Calculated properties

| compound | space group | system | functional | remark | surface energy γ [J m-2] |
|---|---|---|---|---|---|
| lithium orthotantalate (Li3TaO4) | #12 | (130) surface plane | PBEsol | - | 0.99 |
| (C2H6)(CH4)(HCl)2(PCl2F) | #1 | (001) surface plane | r2SCAN+rVV10 | - | 0.07 |
| Ti4SiN3 | #166 | (10-11) surface plane | r2SCAN | - | 1.96 |
| Sc2B3O | #166 | (0001) surface plane | r2SCAN | - | 0.13 |
| KBaBi intermetallic | #62 | (101) surface plane | r2SCAN+rVV10 | - | 0.51 |
| TlPaO3 | Pm-3m | (310) surface | r2SCAN | - | 0.90 |
| MgPtTeO6 | #102 | (210) surface plane | r2SCAN | may be polar | 1.61 |
| ordered Mg0.5Zn0.5Se | #31 | (122) surface plane | r2SCAN+rVV10 | - | 0.59 |
| cobalt gallium nitride CoGa4N5 | #156 | (01-11) surface plane | r2SCAN | - | 1.95 |
| Cu5CdSn2Te4Se4 | P-42m | (102) surface | r2SCAN | - | 0.40 |
| ordered Mg0.875Zn0.125O | #123 | (111) surface plane | r2SCAN | - | 1.22 |
| platinum gallium antimonide Pt12Ga3Sb | #123 | (001) surface plane | r2SCAN | - | 1.33 |
| MgAl3GeN5 | #4 | (10-1) surface plane | PBEsol | - | 2.06 |
| NdCrOSe2 | #12 | (40-1) surface plane | r2SCAN | perhaps lowered by a distortion | 1.08 |
| Cd2In6Sn2AsP9 | C2 | (011) surface | r2SCAN+rVV10 | - | 0.83 |
| TiVTc4 intermetallic | #123 | (102) surface plane | PBEsol | - | 3.21 |
| V2W intermetallic | #227 | (110) surface plane | r2SCAN | - | 3.32 |
| Y3SbTe2 | #71 | (010) surface plane | r2SCAN+rVV10 | - | 0.63 |
| SmScO3 | Pnma | (100) surface | r2SCAN | - | 1.39 |
| TlSn4 | R-3m | (10-11) surface | r2SCAN | - | 0.36 |
| tantalum palladium selenide Ta2PdSe6 | #12 | (20-1) surface plane | r2SCAN+rVV10 | - | 0.19 |
| Ca2BeH2F4 | #121 | (114) surface plane | r2SCAN+rVV10 | - | 0.41 |
| Sr2CaGe2N2 | #11 | (30-1) surface plane | r2SCAN | - | 0.84 |
| GeRu3O8 | #47 | (210) surface plane | r2SCAN | - | 1.60 |